Simulation summary

When CaPtTe in F-43m, No. 216 is calculated with r2SCAN, the magnetization M is 0.00 Bohr magnetons per atom.